Computed values

* amorphous HfO2 with 6.7×10¹⁴ OH/cm², (cyclopentadienyl)tris(dimethylamido)zirconium adsorbed on a full inhibitor layer of (dimethylamino)trimethylsilane (bound by SiMe3(NMe2) + H* → SiC3H9* + C2H7N; 2.5 per nm²), lateral cell area: 1.19 nm²: transition-state theory on HSE06-D3(BJ)//r2SCAN+rVV10 (remark: not checked against measurements; one patch of a glass that a learned potential made; with estimated vibrations) Arrhenius activation energy of molecular desorption at 250 °C 0.78 eV, log10 of the first-order rate constant for molecular desorption in s⁻¹ at 150 °C 9.7, log10 of the first-order rate constant for molecular desorption in s⁻¹ at 250 °C 11.5, log10 of the first-order rate constant for molecular desorption in s⁻¹ at 350 °C 12.7